Simulation summary

According to PBE+D3(BJ), a (010) slab of α-cadmium diphosphide (11.0-Å-thick slab) (remark: doubtful: it includes the strain energy of another functional's geometry) has a surface energy σ of 0.90 J/m2. At the SCAN level, a (11-20) slab of Al2GaP2As [P3m1, no. 156] (5.9-Å-thick slab) shows a calculated E_gap of 0.57 eV. According to DFT (PBE), a C_N center in TiMoN2 [P-6m2, no. 187] (+0.8% equibiaxial strain parallel to (0001), C doping level 5.56%) has a lattice parameter a of 2.889 Å, a c of 5.576 Å, an average distance from the dopant site to its 6 nearest neighbors of 2.176 Å and a volumetric strain based on volume per atom of 0.158 %. At the DFT (PBEsol) level, C15 HfV2 [Fd-3m, no. 227] shows a D(E) averaged from about 0.4 eV below to about 0.4 eV above E_F of 1.908 states/eV per atom. According to PET-OMat-S+D3(BJ) (machine-learned potential), a Si_Ga center in zinc-blende gallium monoarsenide [F-43m, no. 216] (1 out of 16) has a substitution energy E_sub of 0.87 eV. At the DFT (PBEsol) level, a (100) slab of Ga3AsSb2 [I-4m2, no. 119] (4.2-Å-thick slab) shows an E_vac − E_CBM of 4.08 eV. At the DFT (r2SCAN) level, CdSn3O4 [Amm2, no. 38] (remark: doubtful: it includes the strain energy of another functional's geometry) shows a ΔH_f of -1.28 eV/atom. According to DFT (r2SCAN), a (001) slab of Pd4Se [P-42_1c, no. 114] (11.3-Å-thick slab) has a vacuum work function of 4.72 eV. At the DFT (PBEsol) level, a (11-20) slab of AgAuIn2O4 [P-6m2, no. 187] (4.9-Å-thick slab) shows an average distance from each atom to its closest neighbor of 2.033 Å, a distance between the top and bottom atomic planes of the slab of 3.290 Å and a shortest nearest-neighbor distance of 1.986 Å. According to DFT (PBEsol), a (010) slab of AgSe [C2/c, no. 15] (8.2-Å-thick slab) has an electronic DOS g(E_F) of 0.661 states/eV per atom. At the PBE+D3(BJ) level, an isolated sheet of PbFCl-type SrFI (1 ML) shows a calculated direct gap E_g,dir of 4.671 eV. At the DFT (r2SCAN) level, a (11-20) slab of TiCrC2 [R-3m, no. 166] (4.4-Å-thick slab) shows a surface energy σ of 3.12 J/m2. According to optB86b-vdW, CaRu2Ge2 [I4/mmm, no. 139] has a D(E) averaged from about 0.4 eV below to about 0.4 eV above E_F of 0.545 states/eV per atom. According to PET-MAD-S 1.6 (machine-learned potential), HfZr2CN2 [Imm2] has a V/N of 12.3 Å^3/atom. According to PET-OMAD-S (machine-learned potential), Bi substituting for Sn (next to 4 Si) in SnGeSi3 [Cm] (1 in 6) has a substitution energy E_sub of 0.93 eV. At the DFT (PBEsol) level, a (110) slab of CdZnTe2 [I-42d, no. 122] (6.7-Å-thick slab) shows an E_vac − E_VBM of 5.26 eV. According to PBE+D3(BJ), an isolated sheet of 2H-WSSe [P6_3mc, no. 186] (number of layers: 3) has an average distance from each atom to its closest neighbor of 2.453 Å, a height difference Δz between the highest and lowest atoms of 15.75 Å and a mean layer spacing of 6.243 Å. According to DFT (PBEsol), SnGeTeSe [P1, no. 1] (remark: doubtful: the gap is so narrow that the bands may be crossed or inverted) has a calculated E_gap of 0.03 eV. At the optB88-vdW level, P substituting for Se (site 7 of 8) in Ta3MoSe8 [Cm] (12.5% P) shows a D(E) averaged from about 0.4 eV below to about 0.4 eV above E_F of 0.577 states/eV per atom. At the PET-MAD-S 1.6 (machine-learned potential) level, a (11-20) slab of CrNbC2 [P-6m2, no. 187] (4.4-Å-thick slab) shows a surface energy σ of 2.99 J/m2. According to DFT (PBEsol), a (10-10) slab of In6As3SbP2 [P31m, no. 157] (19.3-Å-thick slab) has a surface energy σ of 0.53 J/m2. At the DFT (PBEsol) level, a slab cut parallel to the (10-10) plane of metallic silver (Ag) (~7 Å thick, outermost Ag replaced by Au) shows an average distance from each atom to its closest neighbor of 2.820 Å, a height difference Δz between the highest and lowest atoms of 6.185 Å and a minimum distance d_min from a substitution site to any atom in the rest of the slab of 2.798 Å. At the PET-OMat-S (machine-learned potential) level, an In_Sn center (next to 4 Ge) in SnSiGe2 [P3m1, no. 156] (1 out of 8) shows a substitution energy E_sub of 0.33 eV. At the PBE+D4 level, an isolated sheet of InSbTe3 [R3m, no. 160] (number of layers: 3) (remark: doubtful) shows a D(E) averaged from about 0.2 eV below to about 0.2 eV above E_F of 0.150 states/eV per atom.